CaZnAsF in P4/nmm | PET-MAD-S 1.6 (machine-learned potential) | elastic constant C$_{44}$: 26.83 GPa | Poisson's ratio (Voigt–Reuss–Hill average): 0.297 | polycrystalline longitudinal sound velocity: 4.670 km/s | aggregate shear-wave velocity V$_{S}$: 2.510 km/s | Debye temperature from elastic constants: 321.9 K
LaPd2Sb in R-3m | PET-OMAD-S (machine-learned potential) | elastic constant C$_{44}$: 19.88 GPa | Poisson's ratio (Voigt–Reuss–Hill average): 0.359 | polycrystalline longitudinal sound velocity: 3.730 km/s | aggregate shear-wave velocity V$_{S}$: 1.748 km/s | Debye temperature from elastic constants: 209.6 K
IrPtCu6 in P4/mmm | PET-MAD-S 1.6 (machine-learned potential) | elastic constant C$_{44}$: 111.0 GPa | Poisson's ratio (Voigt–Reuss–Hill average): 0.310 | polycrystalline longitudinal sound velocity: 4.573 km/s | aggregate shear-wave velocity V$_{S}$: 2.401 km/s | Debye temperature from elastic constants: 345.7 K
ErPtP in F$\bar{4}$3m | PBEsol | elastic constant C$_{44}$: -8.04 GPa
Fe$_{8}$Co$_{2}$AlSn in I4/mmm | PET-OMat-S (machine-learned potential) | elastic constant C$_{44}$: 102.3 GPa | Poisson's ratio (Voigt–Reuss–Hill average): 0.238 | polycrystalline longitudinal sound velocity: 5.132 km/s | aggregate shear-wave velocity V$_{S}$: 3.010 km/s | Debye temperature from elastic constants: 431.6 K
RuPtP in F-43m | SOGGA | elastic constant C$_{44}$: 62.50 GPa | Poisson's ratio (Voigt–Reuss–Hill average): 0.331 | polycrystalline longitudinal sound velocity: 5.668 km/s | aggregate shear-wave velocity V$_{S}$: 2.848 km/s | Debye temperature from elastic constants: 393.6 K
Cd$_{8}$S$_{6}$SeTe in R3m | PET-OMAD-S (machine-learned potential) | elastic constant C$_{44}$: 14.32 GPa | Poisson's ratio (Voigt–Reuss–Hill average): 0.368 | polycrystalline longitudinal sound velocity: 3.877 km/s | aggregate shear-wave velocity V$_{S}$: 1.772 km/s | Debye temperature from elastic constants: 200.2 K
Hf$_{3}$MnO in Pm$\bar{3}$m | HSE06 | elastic constant C$_{44}$: 84.31 GPa | largest single-site spin moment (m$_{max}$): 4.261 μB | Poisson's ratio (Voigt–Reuss–Hill average): 0.255 | polycrystalline longitudinal sound velocity: 4.691 km/s | aggregate shear-wave velocity V$_{S}$: 2.692 km/s | Debye temperature from elastic constants: 345.3 K
SrRuP in P4/nmm | SevenNet-0 (machine-learned potential) | elastic constant C$_{44}$: 6.37 GPa | Poisson's ratio (Voigt–Reuss–Hill average): 0.314 | polycrystalline longitudinal sound velocity: 3.604 km/s | aggregate shear-wave velocity V$_{S}$: 1.876 km/s | Debye temperature from elastic constants: 212.9 K
NbNi$_{2}$Si$_{2}$ in I4/mmm | MACE-MPA-0 (machine-learned potential) | elastic constant C$_{44}$: 84.38 GPa | Poisson's ratio (Voigt–Reuss–Hill average): 0.327 | polycrystalline longitudinal sound velocity: 6.370 km/s | aggregate shear-wave velocity V$_{S}$: 3.231 km/s | Debye temperature from elastic constants: 460.0 K
CsAgPbF6 in P312 | SevenNet-l3i5 (machine-learned potential) | elastic constant C$_{44}$: 8.69 GPa | Poisson's ratio (Voigt–Reuss–Hill average): 0.346 | polycrystalline longitudinal sound velocity: 2.443 km/s | aggregate shear-wave velocity V$_{S}$: 1.185 km/s | Debye temperature from elastic constants: 137.9 K
Ti4CN2 in I4/mmm | PBEsol | elastic constant C$_{44}$: 137.0 GPa | Poisson's ratio (Voigt–Reuss–Hill average): 0.260 | polycrystalline longitudinal sound velocity: 9.100 km/s | aggregate shear-wave velocity V$_{S}$: 5.184 km/s | Debye temperature from elastic constants: 776.9 K
CuIn$_{2}$PS$_{2}$ in I$\bar{4}$m2 | PBEsol | elastic constant C$_{44}$: 36.44 GPa | Poisson's ratio (Voigt–Reuss–Hill average): 0.331 | polycrystalline longitudinal sound velocity: 4.745 km/s | aggregate shear-wave velocity V$_{S}$: 2.387 km/s | Debye temperature from elastic constants: 283.2 K
Zr$_{3}$ZnAl$_{2}$ in P4/mmm | PET-MAD-S 1.6 (machine-learned potential) | elastic constant C$_{44}$: 86.73 GPa | Poisson's ratio (Voigt–Reuss–Hill average): 0.289 | polycrystalline longitudinal sound velocity: 5.481 km/s | aggregate shear-wave velocity V$_{S}$: 2.985 km/s | Debye temperature from elastic constants: 372.5 K
HfV$_{2}$N in P4/nmm | SevenNet-l3i5 (machine-learned potential) | elastic constant C$_{44}$: 50.10 GPa | Poisson's ratio (Voigt–Reuss–Hill average): 0.327 | polycrystalline longitudinal sound velocity: 5.618 km/s | aggregate shear-wave velocity V$_{S}$: 2.846 km/s | Debye temperature from elastic constants: 402.6 K
MgRhGa in P$\bar{6}$2m | PET-MAD-S 1.6 (machine-learned potential) | elastic constant C$_{44}$: 52.43 GPa | Poisson's ratio (Voigt–Reuss–Hill average): 0.373 | polycrystalline longitudinal sound velocity: 4.693 km/s | aggregate shear-wave velocity V$_{S}$: 2.111 km/s | Debye temperature from elastic constants: 280.7 K